| crystal | method | remark | shortest bond from adsorbate Mo to surface N [Å] | shortest bond from adsorbate Mo to surface Mo [Å] | shortest bond from adsorbate C to surface Mo [Å] | shortest bond from adsorbate O to surface Mo [Å] | shortest bond from adsorbate N to surface Mo [Å] | longest Mo-C bond length within the adsorbate [Å] |
|---|---|---|---|---|---|---|---|---|
| Mo(NH)(CO)4* on the Mo/N-terminated β-Mo2N(001) surface | rev-vdW-DF2 | some starts fell apart, so it may be short-lived | 2.20 | 2.71 | 2.12 | 2.17 | 2.09 | 2.33 |